polar Pca2_1 Hf0.5Zr0.5O2(001) slab between the Ti faces of two TiN(111) electrodes shorted together, 8 cation planes thick, ordered alloy, rock-salt TiN strained to fit the film, abrupt single-domain model, polarization counted from cubic fluorite, with Ta in place of all the outermost cations and 1/2 O added for each outermost cation at its top interface | spin-polarized r²SCAN+rVV10 on geometries relaxed without spin (remark: not checked against measurements) | energy asymmetry between the polar states, E(Pup) − E(P_down): -0.55 J/m2
polar Pca2_1 Hf0.5Zr0.5O2(001) slab between the O faces of two RuO2(100) electrodes shorted together, 8 cation planes thick, ordered alloy, rutile RuO2 strained to fit the film, abrupt single-domain model, polarization counted from cubic fluorite, with 1 O added for each outermost cation at its top interface | PBEsol with a finer k-mesh on r²SCAN+rVV10 geometries (remark: not checked against measurements; an energy is sensitive to spin) | energy asymmetry between the polar states, E(Pup) − E(P_down): -0.91 J/m2